First-principles data

formula	symmetry	system	functional	result
trigonal Ga$_{7}$AlN$_{8}$	No. 156	(0001)-plane biaxial strain: +1%	DFT-PBEsol	unit cell dimension a 3.204 angstrom; lattice parameter c 20.55 angstrom; mass per unit volume 5.699 g/cm³; mean nearest-neighbour distance 1.945 angstrom; shortest Al nearest-neighbour distance 1.897 angstrom; d$_{max}$ from Al to its first coordination shell 1.933 angstrom
hcp Li	P63/mmc	+1.8% shear strain between [11-20] and [1-100]	RPBE	mean density of states in a window of roughly ±0.2 eV centred on E$_{F}$ 0.488 states/eV per atom; mean carrier speed at the Fermi energy 7.713 10⁵ m/s; strain energy 0.171 meV per atom; σ$_{shear}$ 0.127 GPa